Compound & Space group & Case & Functional & Remark & Result \\
\hline
Na$_{2}$Si$_{2}$O$_{5}$ with an amorphous structure & - & reaction Na-O + H2 → Na-H + H-O of one molecule with one Na-O bond, at one 2.41 Å bond picked for a low transition state, with the attacked Na bonded to 4 O, and the leaving O to 1 Si and 4 Na at angles of 76°, 89°, 112° and 137° to the bond & PBE0-D3(BJ) on r2SCAN+rVV10 geometries & not checked against measurements; a learned potential made the glass; the search is unsure in glasses with a metal & energy of the molecule beside the bond before it reacts (relative to the free gas and the empty glass) 0.09 eV \\
cubic yttrium(III) oxide & - & Si replacing Y next to Al replacing Y (Si$_{Y}$–Al$_{Y}$), charge +1, on the Y site with 6 O at 2.28 Å and the Y site with 6 O at 2.25 to 2.33 Å, atom: Al with 5 O at 1.84 to 2.07 Å, part of the defect & DFT (r2SCAN) & - & Bader charge of Al (ground state) 2.49 e \\
hafnon (hafnium orthosilicate) & - & Ti replacing Hf next to P replacing Si (Ti$_{Hf}$–P$_{Si}$), charge -1, Cs symmetry, local vibrational mode: the only one, mainly a stretch of O-P & PBEsol at r2SCAN's lattice & its lab check passed, but had no case like this; may lie within the host's longitudinal optical band & harmonic wavenumber 1126 cm-1 \\
the reaction chd* → cyclo[CH2CHCHCHCHCH]* + H* on Ru(0001) precovered with 1.3 dmbd per nm² & - & 1.59 nm² cell, chd: 1,3-cyclohexadiene, dmbd: 2,3-dimethylbutadiene & harmonic transition-state theory on r2SCAN+rVV10//rev-vdW-DF2 & the same calculation in rev-vdW-DF2 missed its lab check on clean surfaces' barriers; may be too fast, as any rise to the separated fragments isn't counted & log10 of the forward rate constant in s⁻¹ (200 °C) 13.0; log10 of the forward rate constant in s⁻¹ (300 °C) 13.1; log10 of the forward rate constant in s⁻¹ (400 °C) 13.1 \\
clean GaN(10$\bar{1}$0) & - & surface Ga atom (bonded to 3 N, and to W of the adsorbate; 0.1 Å above the adsorbate-free surface's top heavy atom) beside reacted W(CO)6 (split into C6O5W (on Ga and N) and O (on Ga)), coverage 1.01 × 10¹⁴ cm⁻² & HSE06 ΔSCF on r2SCAN+rVV10 geometries & its lab check passed, but had no case like this; its calibration, in a metal, may not carry over; other products may be lower & core-level Ga 2p3/2 binding energy (from the vacuum level of the adsorbate-free surface, calibrated to one measured line) 1122.24 eV \\
amorphous HfO2 with 6.7 OH per nm² & - & Ta atom (bonded to 5 F, and to 2 O of the surface) of intact adsorbed TaF5, coverage 0.84 per nm² & r2SCAN ΔSCF on r2SCAN+rVV10 geometries & its lab check passed, but had no case like this; one small patch, and a learned potential made the glass; its calibration, in a metal, may not carry over; less sure, as electrons probably drifted into a level that the hole pulls down; less sure for a transition metal in a compound & core-level Ta 4f7/2 binding energy (from the vacuum level of the adsorbate-free surface, calibrated to one measured line) 32.68 eV \\
Zn2SnO4 (P4122) with Cl on 3.12% of the O sites (1.5×10²¹ cm⁻³) & - & periodic array of neutral dopants, site beside 3 Zn and 1 Sn, at the undoped r2SCAN lattice, site symmetry 1, no spin-orbit coupling & LAK on r2SCAN geometries & not checked against measurements & dopant scattering potential for electrons (rms matrix element times cell volume, between states 0.81 Å⁻¹ apart and 1.69 eV from the band edge) 19 eV Å³ \\
IrSi & Pnma & Pt migration by the vacancy mechanism, on Ir's site, paired with a vacancy of Ir, axes b < a < c, rich limits set by the pure elements or spontaneous vacancies, ignoring other compounds & RPBE on r2SCAN geometries & the same calculation in r2SCAN missed its lab check; an upper bound; diffusion in real samples may be far faster & activation energy of diffusion with equilibrium vacancies (Ir-rich) 4.39 eV; activation energy of diffusion with equilibrium vacancies (Si-rich) 3.06 eV \\
ordered Hf$_{0.5}$Zr$_{0.5}$O$_{2}$ & Pc & Sc replacing Hf next to C replacing O (Sc$_{Hf}$–C$_{O}$), polar orthorhombic phase, Hf and Zr in alternate (001) planes, charge 0, spin 1/2, on the O site with 2 Hf and 1 Zr at a mean 2.11 Å, about C1 symmetry, nucleus: Hf with 6 O at 2.09 to 2.39 Å and 1 C at 2.23 Å, 2.23 Å from the atom with the most spin & PBEsol on HSE06 geometries & this charge is never the stable one; the isotropic part lacks core polarization & isotropic ¹⁷⁷Hf hyperfine coupling a 194 MHz; axial ¹⁷⁷Hf hyperfine coupling b (A∥ = a + 2b) 16.4 MHz \\
gas-phase dissociative ionization e⁻ + Ta(NtBu)Cl → Ta(NtBu)⁺ + Cl + 2 e⁻ & - & - & CCSD(T)//ωB97X-D3(BJ) & not checked against measurements; a ground state's spin is unsure & thermochemical threshold energy at 0 K 11.39 eV \\
gaseous ReH4 & - & name: rhenium tetrahydride & binary-encounter-Bethe (BEB) theory on G0W0 levels//ωB97X-D3(BJ) & not checked against measurements & total electron-impact ionization cross section at 8 eV 0.0152 Å²; total electron-impact ionization cross section at 10 eV 0.360 Å²; total electron-impact ionization cross section at 12 eV 0.815 Å²; total electron-impact ionization cross section at 15 eV 2.29 Å²; total electron-impact ionization cross section at 20 eV 4.54 Å²; total electron-impact ionization cross section at 30 eV 7.05 Å² \\
O vacancy holding one H in amorphous In-Ta oxide (In:Ta = 5:1) & - & mean value over the sites & hybrid DFT (HSE06) & a learned potential made the glass; not checked against measurements; leaves out levels buried in the valence band, so may be too shallow & filled Kohn-Sham defect level relative to the conduction band minimum (charge -1) -1.21 eV \\
an N vacancy near the interface of pseudomorphic Al0.5Ga0.5N on GaN(0001) & - & 0.9 Å into the GaN from interface 2, the N face, (000-1), of GaN against Al0.5Ga0.5N, at a site bonded to 1 Al + 3 Ga & hybrid DFT (HSE06) & one site in one model & net spin moment (charge state +1) 0.00 μB; shortest distance across the vacancy, Ga-Ga (charge state +1) 3.16 Å \\
the gas-phase dissociative ionization e⁻ + Sn(tBu)(NMe2) → Sn(tBu) + NMe2⁺ (rearranged) + 2 e⁻ & - & - & r2SCAN-D4//ωB97X-D3(BJ) & not checked against measurements & thermochemical threshold energy at 0 K 8.49 eV \\
the reaction MoO2I2* → MoOI2* + O* on Mo(321) precovered with 5.4 I per nm² & - & 1.11 nm² cell & harmonic transition-state theory on r2SCAN+rVV10//rev-vdW-DF2 & the same calculation in rev-vdW-DF2 missed its lab check on clean surfaces' barriers; the layer rearranges into a higher form than its reference, and a lower one may exist; the barrier may be far too high, as the path may not begin at the reactant's lowest pose; may be too fast, as any rise to the separated fragments isn't counted & log10 of the forward rate constant in s⁻¹ (200 °C) 4.0; log10 of the forward rate constant in s⁻¹ (300 °C) 5.6; log10 of the forward rate constant in s⁻¹ (400 °C) 6.7 \\
substitutional antimony on an nickel site in a-Ni$_{50}$Ta$_{50}$ & - & averaged over the different sites & DFT (r2SCAN) & not checked against measurements; a learned potential made the glass; only 2 sites gave a value & substitution energy (against bulk Sb and bulk Ni) 0.98 eV \\
Ga$_{2}$SSe (GaSe structure) bilayer, AbbA BaaB, layers ordered S-Ga-Ga-Se then Se-Ga-Ga-S going up & - & stacking order: bottom → top, anions: uppercase & DFT-LDA & not checked against measurements & interlayer spacing between the facing atomic planes 3.157 Å; interlayer shear mode of rigid layers 14.4 cm-1; interlayer breathing mode of rigid layers 28.0 cm-1 \\
amorphous In-Ga-Zn oxide (In:Ga:Zn = 2:3:1) & - & Ga atom (bonded to 4 O at 1.81 to 1.92 Å) (the lower in coupling of 2 such), defect-free, quenched sample 8 & r2SCAN with semicore states & such values missed their lab check; a learned potential made the glass & quadrupole coupling C_Q of ⁷¹Ga 24.5 MHz \\
W & Im-3m & ordered alloy with Ni on 1 of 16 W sites, neutral W15Ni cell of symmetry Pm-3m, in tension along [100], other stresses relaxed & DFT (r2SCAN) & - & true tensile stress (at 13.5% tensile strain) 26.2 GPa; true tensile stress (at 15% tensile strain) 25.9 GPa; true tensile stress (at 17.5% tensile strain) 24.0 GPa \\
polar Pca2_1 Hf$_{0.5}$Zr$_{0.5}$O$_{2}$(001) slab between the (110) faces of two tungsten electrodes shorted together & - & 8-cation-plane ordered alloy film, W (bcc) strained to match, abrupt contacts, up-polarized single-domain state, P vs. cubic fluorite, top contact with 1/2 added N per terminal cation & LDA on r2SCAN+rVV10 geometries & not checked against measurements & out-of-plane electric field in the film (negative if it opposes the polarization) 2.2 MV/cm \\
amorphous Ga-Zn mixed oxide with a molar Ga-to-Zn ratio of 1:2 & - & Zn atom (bonded to 4 O; 3.07 Å from the defect) at an O vacancy (charge +2; the missing O was bonded to 1 Ga and 2 Zn; nearest metals Zn at 1.7 Å, Ga at 2.6 Å, Zn at 3.1 Å, Zn at 3.2 Å and Ga at 3.3 Å) & DFT (r2SCAN) & not checked against measurements; a learned potential made the glass; without the cell's charged background, about 0.2 eV higher per unit of positive charge; with the core hole its sign may differ & initial-state Zn 1s binding-energy shift (relative to its element's mean in the defect-free film) -0.08 eV; initial-state Zn 1s binding-energy shift (relative to the same atom without the defect) 0.04 eV \\
NbC & Fm-3m & Si on Nb's site, rich limits set by the pure elements or spontaneous vacancies, ignoring other compounds & optB86b-vdW on r2SCAN geometries & not checked against measurements & solution energy (Nb-rich, Si from bulk Si) 2.15 eV; solution energy (C-rich, Si from bulk Si) 2.03 eV \\
clean InP(110) & - & Mo atom (bonded to 2 O and 2 Cl, and to P of the surface) of intact adsorbed MoO2Cl2, coverage 0.68 × 10¹⁴ cm⁻² & r2SCAN ΔSCF on r2SCAN+rVV10 geometries & not checked against measurements; less sure for a transition metal in a compound & initial-state part of the Mo 3d5/2 shift (relative to Mo bonded to 2 O and 2 Cl in gaseous MoO2Cl2) -0.11 eV \\
β-Si$_{3}$N$_{4}$(0001) (F: 6.0 nm⁻², NH: 6.0 nm⁻²) & - & etch step (*N)2(*NH)SiF + HCl(g) → (*N)(*NH)SiClF + *NH (HCl breaking the Si-N back bond (to *N)), A$_{cell}$ = 1.50 nm² & r2SCAN+rVV10 & the saddle covers only a later part of the step; charges from the smooth valence density & total Bader charge of the atoms that came from the gas (at the transition state) -0.29 e \\